First-principles data

[derived from the RPA on formation and cohesion (on PBEsol's orbitals)] rhombohedral HgCu3S8 in No. 148: formation energy per S atom by the RPA = -0.17 eV
[derived from the RPA on formation and cohesion (on PBEsol's orbitals)] tetragonal BeCuS2 in No. 115: formation energy per S atom by the RPA = -1.42 eV
[derived from the RPA on formation and cohesion (on PBEsol's orbitals)] triclinic SnCsS3 in No. 2: formation energy per S atom by the RPA = -1.45 eV
[derived from the RPA on formation and cohesion (on PBEsol's orbitals)] trigonal SnTe2S6 in No. 147: formation energy per S atom by the RPA = -0.21 eV